Calculated properties

At the DFT-LDA level, Ag_Ca in tetragonal CuCaO2 in P4/mmm (1/8 substitution) (remark: doubtful: it includes the strain energy of another functional's geometry) shows a substitution energy of 6.99 eV. According to DFT-LDA, monoclinic ScYN2 in C2 has a calculated gap between filled and empty levels of 0.000 eV. At the HSE06+D3(BJ) level, Bi_Se (site 1 of 3) in trigonal Pt5S5Se3Te2 in P3m1 (1/9 substitution) shows a substitution energy of 0.65 eV. According to HSE06 hybrid DFT, trigonal ZrHfCS in P-3m1 has a density of states within about 0.4 eV of the Fermi level of 0.174 states/eV per atom. At the optB88-vdW level, orthorhombic Al3Co3WTi2 in Amm2 shows a density of states within about 0.4 eV of the Fermi level of 0.750 states/eV per atom. According to BEEF-vdW, monoclinic Ga2Zn4Ba3 in C2/m has a density of states within about 0.4 eV of the Fermi level of 0.898 states/eV per atom. According to PET-OMat-S+D3(BJ) (machine-learned potential), triclinic Mo4S6TeSe in P1 has a bulk modulus of 55 GPa. At the r²SCAN+SOC level, monoclinic W8Ta2Ti in C2/m shows a volume of 16.2 Å³/atom. According to HSE06 hybrid DFT, the (001) surface plane of triclinic KGeTe3 in P-1 (13.0 Å thin film) has a calculated band gap of 0.92 eV. According to GGA-PBEsol, TaPtIn in F-43m has a longitudinal speed of sound in a polycrystal of 4.442 km/s, a transverse speed of sound in a polycrystal of 2.272 km/s and an elastic Debye temperature of 280.2 K. According to r2SCAN meta-GGA, ScNb2B6 in P6/mmm has a formation energy of -0.90 eV/atom. According to N12, In_Cd (site 4 of 7) in triclinic Cd7S6Se in P1 (1/14 substitution) has a substitution energy of 0.87 eV.